Calculations on a vertical HfS3/HfSeS heterostructure of monolayers with r²SCAN+rVV10 with HSE06 band edges yield a conduction band offset (HfS3 relative to HfSeS) of 0.0872 eV. With r²SCAN+rVV10, we obtain for the monoclinic CuAl(001)/face-centered cubic Au(111) interface, lattice match 4 an interface separation energy of 2.77 J m-2, a minimum interfacial distance of 2.54 Å and a contact potential across the interface of -0.827 eV. With r²SCAN+rVV10, we obtain for the cubic Ca(111)/trigonal PtSe2(0001) interface an interface separation energy of 1.92 J m-2, a minimum interfacial distance of 2.83 Å and a contact potential across the interface of -1.77 eV. Calculations on the monoclinic Nb2O5(100)/orthorhombic InSbS3(001) interface with r²SCAN+rVV10 yield an interface separation energy of 0.437 J m-2, a minimum interfacial distance of 2.26 Å and an interface dipole potential step ΔV of 0.222 eV. With r²SCAN+rVV10 with HSE06 band edges, we obtain for hexagonal WC(10-10)/tetragonal MgH2(100) (remark: this method failed a lab check: a barrier's change between two metals on one substrate) an n-type SBH of 0.887 eV and a p-type SBH of 3.99 eV. Calculations on the face-centered cubic Ag(110)/sillenite-type Bi12GeO20(110) interface with r²SCAN+rVV10 yield a minimum interfacial distance of 2.31 Å and an interface dipole potential step ΔV of 0.307 eV. Calculations on the In0.1875Al0.0625Ga0.75As/In0.375Ga0.625As0.625P0.375 interface, strained to GaAs (001) with HSE06 + spin-orbit coupling yield a conduction band offset (In0.375Ga0.625As0.625P0.375 relative to In0.1875Al0.0625Ga0.75As) of 0.0217 eV, a valence band offset (In0.1875Al0.0625Ga0.75As relative to In0.375Ga0.625As0.625P0.375) of 0.109 eV, a theoretical bandgap of In0.1875Al0.0625Ga0.75As of 1.12 eV and a theoretical bandgap of In0.375Ga0.625As0.625P0.375 of 1.25 eV. With r²SCAN, we obtain for the MnW/a-Al2O3 interface (remark: a learned potential made the glass) an electrode work function (WF) after interface cleavage of 4.21 eV and a work of separation with slabs frozen at the interface geometry of 2.53 J m-2. With r²SCAN+rVV10 with HSE06 band edges, we obtain for Pmc21 InGaN2(100) [wurtzite (11-20)] on Pbcn CaNb2O6(100) a valence band offset (InGaN2 relative to CaNb2O6) of 2.16 eV and a conduction band offset (InGaN2 relative to CaNb2O6) of -1.53 eV. With r²SCAN+rVV10, we obtain for the tetragonal Pt2Si(100)/tetragonal InGaAs2(100) [zincblende (110)] interface a minimum interfacial distance of 2.44 Å and an interface dipole potential step ΔV of 0.998 eV. Calculations on the orthorhombic GeS(001)/rhombohedral AlF3(01-12) heterointerface with r²SCAN+rVV10 with HSE06 band edges yield a valence band offset (GeS relative to AlF3) of 7.61 eV and a conduction band offset (GeS relative to AlF3) of -1.45 eV. With r²SCAN, we obtain for molybdenum nickel phosphide (Mo2Ni6P3) [Pmmn, No. 59] a net magnetization of 0.00 Bohr magnetons per atom. Calculations on fcc Cu(100)/tetragonal Ba2HfS4(001) with r²SCAN+rVV10 with HSE06 band edges (remark: this method failed a lab check: a barrier's change between two metals on one substrate) yield an n-type SBH of -0.322 eV and a p-type SBH of 1.95 eV. With r²SCAN+rVV10, we obtain for the trigonal Rb2PtC2(10-10)/monoclinic ZrSe3(001) interface an interface separation energy of 0.554 J m-2, a minimum interfacial distance of 3.39 Å and an interface dipole potential step ΔV of -3.46 eV. With HSE06 + spin-orbit coupling, we obtain for the Ga0.5625In0.4375As/Al0.875In0.125As interface, strained to In0.375Al0.625As (001) a conduction band offset (Al0.875In0.125As relative to Ga0.5625In0.4375As) of 0.654 eV, a valence band offset (Ga0.5625In0.4375As relative to Al0.875In0.125As) of 0.411 eV, a theoretical bandgap of Ga0.5625In0.4375As of 0.719 eV and a theoretical bandgap of Al0.875In0.125As of 1.78 eV. Calculations on I41/amd TaBO4(100) on P63/mmc MoS2(0001) with r²SCAN+rVV10 with HSE06 band edges yield a valence band offset (TaBO4 relative to MoS2) of -3.01 eV and a conduction band offset (TaBO4 relative to MoS2) of 0.833 eV.